First-principles data

As measured, NaCd2 (Fd-3m) has a formation enthalpy of -8.5 kcal/mol (298 K). Calculations on NaCd₂ in P6/mmm, no. 191 with r2SCAN+rVV10 yield an energy of formation of -0.09 eV/atom. Calculations on AgCuAl₂Se₄ in I-42m, no. 121 with r2SCAN yield an energy of formation of -0.71 eV/atom.